{"compound": "CrB-type CaSi", "space_group": "Cmcm", "system": "-3% uniaxial strain along [100]", "method": "DFT (r2SCAN)", "lowest zone-centre optic mode frequency (negative when imaginary) [1/cm]": 162.7, "electron-phonon coupling constant λ": 0.236, "electronic mean free path ℓ at 300 K [nm]": 10.70}
{"compound": "Ag4 Ni1 Rh1", "space_group": "#47", "system": "constrained to the RhPdAg4 lattice", "method": "DFT-PBEsol", "lowest zone-centre optic mode frequency (negative when imaginary) [1/cm]": 52.43}
{"compound": "Ca1 O6 Sc2 Sn1", "space_group": "#146", "system": "constrained to the CaY2SnO6 lattice", "method": "DFT-PBEsol", "lowest zone-centre optic mode frequency (negative when imaginary) [1/cm]": 130.2, "mean electronic dielectric constant ε_∞": 4.541, "polarization-averaged long-wavelength refractive index": 2.131, "birefringence (n_e − n_o)": -0.093}
{"compound": "In1 Pd1 Pt1 Sc1", "space_group": "#216", "method": "DFT-PBEsol", "lowest zone-centre optic mode frequency (negative when imaginary) [1/cm]": 84.40}